Computed values

r²SCAN+rVV10 predicts that MgCdBe2Te4 [I-4] has an E_form of -0.6 eV atom⁻¹.